DFT results

1. In3B2NAs4 [Imm2]: r2SCAN calculated band gap 0.0 eV
2. TiSeS [P-4m2]: PBEsol formation energy -1.2 eV/atom
3. BaAg2Si [No. 160]: r2SCAN+rVV10 density of states within about 0.2 eV of the Fermi level 0.549 states/eV per atom, mean Fermi velocity 4.286 10⁵ m/s
4. AuTlCl4 [No. 12]: rev-vdW-DF2 formation energy -0.7 eV/atom
5. Cd7ZnSeTe7 [No. 160], biaxially strained by +1% in the (0001) plane: Stillinger-Weber (force field) volume 33 Å³/atom
6. NbVInC [P-3m1]: HSE06 formation energy -0.5 eV/atom
7. HfZrMoTiO8 [P222]: HSE06 magnetic moment 0.2 μB/atom
8. YLuTi2O7 [No. 5]: HSE06 calculated smallest direct gap 5.617 eV
9. L12 Ni3Fe: rMS-RPBEl density of states within about 0.2 eV of the Fermi level 0.639 states/eV per atom, mean Fermi velocity 3.769 10⁵ m/s, spin polarisation near the Fermi level -58.45 %, largest spin moment on one atom 3.064 μB [observed: ordered moment 3.1 μB (single crystal, for Fe, 300 K, atomically ordered, neutron scattering)]
10. C22H10Cl4N2 [P-1], at 1 GPa: DD-RSH-CAM calculated band gap 2.9 eV
11. Cr2Pd3Pt3 [No. 69], spins antiparallel between neighbouring (001) planes: r2SCAN density of states within about 0.4 eV of the Fermi level 1.176 states/eV per atom, largest spin moment on one atom 3.311 μB
12. C6H2B2Cl2O4 [No. 2]: rVV10 (remark: doubtful) hole mass (harmonic mean over directions) 1.898 m_e
13. ScAgHfS4 [Imma], -1% uniaxial strain along [010]: PET-OMAD-S (machine-learned potential) energy relative to the unstrained cell 0.397 meV/atom, uniaxial stress, positive in tension -0.601 GPa
14. SrPdNiBiSb [No. 129]: r2SCAN formation energy -0.6 eV/atom
15. CoAuAgSn2 [No. 156], spins antiparallel between neighbouring (10-11) planes: r2SCAN (remark: doubtful: it includes the strain energy of another functional's geometry) energy relative to the ferromagnetic start 15.93 meV per Co atom
16. Ga3Al5As8 [Cm], +2.25% uniaxial strain along [001], other dimensions held: r2SCAN mean distance to the nearest neighbour 2.467 Å, shortest distance from Al to its first shell of neighbours 2.462 Å, longest distance from Al to its first shell of neighbours 2.491 Å